Calculated properties

Task: estimate the r2SCAN shifted to the HSE06 gap result for NaGa3O2F6 (P-3m1).
Answer: long-wavelength refractive index 1.50, electronic dielectric constant 2.25, index of refraction n for 589 nm light 1.51, optical anisotropy Δn in the long-wavelength limit 0.053, double refraction for 589 nm light 0.055 and Abbe no. 75

Q: What does r2SCAN meta-GGA give for CuScSnSe3 (C2/m)?
A: The energy above the convex hull is 99 meV/atom, the cohesive energy per atom is 4.05 eV atom⁻¹, the theoretical density is 5.71 g/cm^3 and the energy of formation including the spin-orbit interaction is -0.919 eV atom⁻¹.